{"compound": "gallium nitride (GaN)", "system": "magnesium substituting for gallium (MgGa), C3v-symmetric defect, net charge -1", "method": "HSE06 at r2SCAN's lattice", "average distance between the defect Mg atom and 4 neighboring N atoms [Å]": 2.038}